Calculated properties

When monoclinic ordered Ge0.125Si0.875 [No. 8] (lattice parameters set to SnSi7 values) is calculated with HLE17, the calculated bandgap is 1.55 eV.